DFT results

compound, case, functional, result
α-quartz SiO2(0001) with 9.7 F per nm², "recoil ejection of O from the surface, kick along the outward normal to the O atom, which has 2 O-Si bonds to the surface and lies 1.87 Å below the highest atom, 1.44 nm² cell at 0 K, one trajectory after a recoil of 12.62 eV", r2SCAN molecular dynamics, rise of the O (at 69.94 fs) 3.55 Å; rise of the O (at 90.94 fs) 4.00 Å; rise of the O (at 114.94 fs) 4.50 Å
"initially bare TiN(100), then modified (N replaced by 2 O: 5.6 per nm²)", "recoil ejection of O from the surface, O atom 0.02 Å below the topmost atom, with 2 O-Ti bonds to the surface, 11.93 eV recoil along the outward surface normal, 0.71 nm² cell, 0 K, single trajectory", r2SCAN molecular dynamics, rise of the O (at 43.87 fs) 3.55 Å; rise of the O (at 53.8 fs) 4.06 Å; rise of the O (at 64.36 fs) 4.55 Å
bare rutile SnO2(110), "recoil ejection of O from the surface, outermost O atom with 2 O-Sn bonds to the surface, 6.169 eV recoil along the outward surface normal, 1.29 nm² cell, 0 K, single trajectory", r2SCAN molecular dynamics, rise of the O (at 6.53 fs) 0.53 Å; rise of the O (at 14.99 fs) 1.06 Å; rise of the O (at 26.75 fs) 1.58 Å; rise of the O (at 40.36 fs) 2.02 Å; rise of the O (at 61.36 fs) 2.53 Å
bare (100)-oriented NiO surface, "recoil ejection of O from the surface, outermost O atom with 5 O-Ni bonds to the surface, 7.579 eV recoil along the outward surface normal, 1.38 nm² cell, 0 K, single trajectory", r2SCAN molecular dynamics, rise of the O (at 5.72 fs) 0.54 Å; rise of the O (at 11.86 fs) 1.07 Å; rise of the O (at 17.73 fs) 1.52 Å; rise of the O (at 26.56 fs) 2.04 Å; rise of the O (at 38.09 fs) 2.57 Å; rise of the O (at 49.83 fs) 3.01 Å
"fluorinated monoclinic HfO2(001), with 7.6 bridging F per nm²", "recoil ejection of O from the surface, O atom 1.71 Å below the topmost atom, with 3 O-Hf bonds to the surface, 12.16 eV recoil along the outward surface normal, 1.06 nm² cell, 0 K, single trajectory", r2SCAN molecular dynamics, rise of the O (at 4.51 fs) 0.54 Å; rise of the O (at 9.29 fs) 1.07 Å; rise of the O (at 13.69 fs) 1.52 Å; rise of the O (at 19.94 fs) 2.05 Å; rise of the O (at 27.4 fs) 2.58 Å; rise of the O (at 34.73 fs) 3.02 Å